Crystal  Case  Theory  Remark  Result
amorphous SiO2 with 4.1 OH per nm²  etch step (*O)3Si(OH) + HF(g) → (*O)2SiF(OH) + *OH (HF breaking the Si-O back bond, with a neighbouring group of the surface as the proton's relay), at a site where one Si atom starts bonded to O at 1.59, O at 1.61, O at 1.64, O at 1.65 Å, 1.45 nm² cell  transition-state theory on rev-vdW-DF2//r2SCAN+rVV10  r2SCAN+rVV10 missed its lab check on barriers; one patch of a glass that a learned potential made; one site of one small amorphous model; the surface is metastable, as it has a lower form  log10 of the rate of crossing the barrier in s⁻¹ (from the gas at 1 Torr, per free site, 250 °C) -1.1; log10 of the rate of crossing the barrier in s⁻¹ (from the gas at 1 Torr, per free site, 600 °C) 0.2; log10 of the rate constant of crossing the barrier in s⁻¹ (from the adsorbed state, 25 °C) -5.4; log10 of the rate constant of crossing the barrier in s⁻¹ (from the adsorbed state, 250 °C) 1.9; log10 of the rate constant of crossing the barrier in s⁻¹ (from the adsorbed state, 600 °C) 5.8
Si(100)-(2×1), with one H on each dimer atom  etch step (*Ge)2(*GeH)SiF + HF(g) → (*Ge)(*GeH)SiF2 + *GeH (HF breaking the Si-Ge back bond; Ge in place of three of the site's Si neighbours), 1.18 nm² cell  transition-state theory on HSE06-D3(BJ)//r2SCAN+rVV10  r2SCAN+rVV10 missed its lab check on barriers  log10 of the rate of crossing the barrier in s⁻¹ (from the gas at 1 Torr, per free site, 25 °C) -18.1; log10 of the rate of crossing the barrier in s⁻¹ (from the gas at 1 Torr, per free site, 250 °C) -9.1; log10 of the rate of crossing the barrier in s⁻¹ (from the gas at 1 Torr, per free site, 600 °C) -4.2; log10 of the rate constant of crossing the barrier in s⁻¹ (from the adsorbed state, 25 °C) -13.4; log10 of the rate constant of crossing the barrier in s⁻¹ (from the adsorbed state, 250 °C) -2.4; log10 of the rate constant of crossing the barrier in s⁻¹ (from the adsorbed state, 600 °C) 3.4